Calculations on a (100) slab of titania (TiO2) (thickness ≈ 9 Å) with RPBE yield an ionization potential of 7.5 eV.